(101) SrSnS3 surface (Pnma), terminated by S over Sr | r2SCAN meta-GGA | E_surf: 0.47 J/m2